| Formula | Symmetry | System | Method | Remark | Result |
|---|---|---|---|---|---|
| monoclinic HfO2 | - | C–Sn complex (C_O–Sn_Hf), on the O site with 3 Hf neighbours at a mean 2.08 Å, net spin 1 μB at charge +1 and 2 μB at charge 0 | HSE06 | one charge is never the lowest (negative U); the spin is unsure; from an extrapolated curve; such values missed their lab check | relaxation energy (charge 0, from the geometry of charge +1) 4.18 eV |
| alpha-Al2O3 | - | Mo-for-Al substitution, net spin 2 μB at charge +1 and 3 μB at charge 0 | HSE06 | such values missed their lab check | relaxation energy (charge +1, from the geometry of charge 0) 1.09 eV; Huang Rhys factor (charge +1, from the geometry of charge 0) 12; effective phonon energy (charge +1, along the +1/0 configuration coordinate) 86 meV; relaxation energy (charge 0, from the geometry of charge +1) 1.11 eV; Huang Rhys factor (charge 0, from the geometry of charge +1) 12; effective phonon energy (charge 0, along the +1/0 configuration coordinate) 85 meV |
| 4H-SiC | P63mc | As on Si's site next to P on C's site, on the hexagonal site of C and the quasi-cubic site of Si, net spin 0 μB at charge +2 and 1 μB at charge +1, in a metastable form at charge +2 | HSE06 | the same atoms are lower as another defect; one charge is never the lowest (negative U); the pair isn't bound at some charges; such values missed their lab check | relaxation energy (charge +2, from the geometry of charge +1) 0.73 eV; Huang Rhys factor (charge +2, from the geometry of charge +1) 20; effective phonon energy (charge +2, along the +2/+1 configuration coordinate) 34 meV; effective phonon energy (charge +1, along the +2/+1 configuration coordinate) 29 meV; emission width at 0 K (hole capture at charge +1) 0.43 eV |
| wurtzite AlN | - | C-for-Al substitution, net spin 1 μB at charge +2 and 0 μB at charge +1 | HSE06 | from an extrapolated curve; such values missed their lab check | relaxation energy (charge +2, from the geometry of charge +1) 2.50 eV |